Simulation summary

We ran r2SCAN+U on LaVF6 [Fm-3m] and found that its magnetisation is 0.15 T.
When La$_2$Co$_2$Ni$_{15}$ [R-3m, No. 166] is calculated with r²SCAN, the magnetisation is 0.53 T and the spin polarisation at Fermi level is -66 %.
We ran r2SCAN+U on YCrTaO$_6$ [P-31c, No. 163] and found that its magnetisation is 0.21 T.
When Sr$_4$Fe$_3$WO$_{12}$ [P4/mmm, No. 123] is calculated with r2SCAN+U, the magnetisation is 0.19 T.